Experimentally, CdGeP2 (I-42d) has a band gap of 1.8 eV (0 K).
Q: What does DFT-HSE06 give for chalcopyrite cadmium germanium phosphide?
A: The calculated maximum gap around the Fermi energy is 1.676 eV and the calculated HOMO-LUMO energy gap ΔE$_{HL}$ is 1.676 eV.

Q: What does PET-MAD-S 1.6 (machine-learned potential) give for TaPt2 (Cmcm)?
A: The E$_{f}$ is -0.79 eV/atom.